DFT results

compound  symmetry  functional  remark  energy of mixing from PbSe and CdSe in the Fm-3m structure [meV/atom]
CdPbSe2  P4/mmm  GGA-PBEsol  doubtful: it includes the strain energy of another functional's geometry  51.44